When a surface O atom (bonded to 2 Al, and to Ga of the adsorbate; accepting an H bond from O; level with the adsorbate-free surface's top heavy atom) beside the adsorbed product of the step O-H* + GaEt3 → O-GaEt2* + C2H6 on (0001)-oriented α-Al2O3 with its surface hydroxylated to 15.3 bridging OH per nm² (coverage 0.73 × 10¹⁴ cm⁻²) is calculated with r2SCAN+rVV10 (remark: the product may have lower forms), the shortest O–Al bond length is 1.77 Å, the max. O-Al bond distance is 1.88 Å, the d(O–Ga_ads) is 1.85 Å and the H-bond distance as acceptor, measured to the H on the donor O is 2.16 Å.